At the r2SCAN+U level, K2CoF5 in Pmmm shows an average Bader volume per K atom of 19.5 Å³, an average Bader volume per Co atom of 7.0 Å³ and an average Bader volume per F atom of 15.4 Å³.